Calculated properties

- cubic intermetallic ZrCu2Ga [#225], -0.75% [111] uniaxial strain: r2SCAN mean atomic volume 15 Å3/atom
- trigonal potassium sodium silver telluride KNaAg2Te2 [#164]: PBEsol mean atomic volume 28 Å3/atom
- wolframite-type NiMoO4 [#13]: HSE06 (remark: not the ground state) mean atomic volume 11 Å3/atom
- Co3PtN [Pm-3m]: r2SCAN mean atomic volume 11 Å3/atom